| Compound | Symmetry | Functional | Lattice constant a [Å] | Lattice constant c [Å] | Density [g/cm³] | Mean distance to the nearest neighbour [Å] | Shortest distance between two atoms [Å] |
|---|---|---|---|---|---|---|---|
| rhombohedral Mg1 Pb4 S2 Se3 | R3m | HSE | 4.193 | 52.03 | 7.258 | 2.932 | 2.737 |